zinc-blende Al0.67Sc0.33N co-doped with 2.08% Ti on the cation sublattice and 2.08% C on the anion sublattice (stress-free, one quasi-random Al31Sc16TiCN47 cell) was studied in HSE06 on r2SCAN+rVV10 geometries (remark: not checked against measurements), where its valence-band maximum relative to that of the wurtzite phase, aligned at the anions equals -0.07 eV and its CBM offset from the wurtzite phase with alignment at the anions equals -0.62 eV.
Within HSE06 on r2SCAN+rVV10 geometries, Mg/Hf co-substituted AlN in the layered hexagonal phase, kept flat, with cation-site fractions of 12.5% and 12.5%, respectively (stress-free, one quasi-random Al36Mg6Hf6N48 cell) (remark: not checked against measurements) is found to have a valence-band maximum relative to that of the wurtzite phase, aligned at the anions of 0.45 eV and a CBM offset from the wurtzite phase with alignment at the anions of 0.15 eV.
Within HSE06 on r2SCAN+rVV10 geometries, zinc blende GaN with Be on 2.08% of the cation sites and O on 2.08% of the anion sites (stress-free, one quasi-random Ga47BeN47O cell) (remark: not checked against measurements) is found to have a valence-band maximum relative to that of the wurtzite phase, aligned at the anions of 0.01 eV and a CBM offset from the wurtzite phase with alignment at the anions of -0.19 eV.
Within HSE06 on r2SCAN+rVV10 geometries, Zn/Zr co-substituted GaN in the layered hexagonal phase, kept flat, with cation-site fractions of 12.5% and 12.5%, respectively (stress-free, one quasi-random Ga36Zn6Zr6N48 cell) (remark: not checked against measurements) is found to have a valence-band maximum relative to that of the wurtzite phase, aligned at the anions of 0.37 eV and a CBM offset from the wurtzite phase with alignment at the anions of 0.02 eV.
zb-Al0.67Sc0.33N:Si with Si on 6.25% of cation sites and compensating cation vacancies on 2.08% (stress-free, one quasi-random Al28Sc16Si3N48 cell) was studied in HSE06 on r2SCAN+rVV10 geometries (remark: not checked against measurements), where its valence-band maximum relative to that of the wurtzite phase, aligned at the anions equals 0.14 eV and its CBM offset from the wurtzite phase with alignment at the anions equals -0.64 eV.
Ga-doped layered hexagonal Al0.67Sc0.33N (50% of cation sites, layers held flat) (stress-free, one quasi-random Ga24Sc16Al8N48 cell) was studied in HSE06 on r2SCAN+rVV10 geometries (remark: not checked against measurements), where its valence-band maximum relative to that of the wurtzite phase, aligned at the anions equals 0.98 eV and its CBM offset from the wurtzite phase with alignment at the anions equals 0.00 eV.
Within HSE06 on r2SCAN+rVV10 geometries, boron-doped zinc blende Ga0.75Sc0.25N, 12.5 at.% on the cation sublattice (stress-free, one quasi-random Ga30Sc12B6N48 cell) (remark: not checked against measurements) is found to have a valence-band maximum relative to that of the wurtzite phase, aligned at the anions of -0.04 eV and a CBM offset from the wurtzite phase with alignment at the anions of -0.24 eV.
gallium-doped zinc blende Al0.75Sc0.25N, 33.3 at.% on the cation sublattice (stress-free, one quasi-random Al20Ga16Sc12N48 cell) was studied in HSE06 on r2SCAN+rVV10 geometries (remark: not checked against measurements), where its valence-band maximum relative to that of the wurtzite phase, aligned at the anions equals -0.19 eV and its CBM offset from the wurtzite phase with alignment at the anions equals -0.43 eV.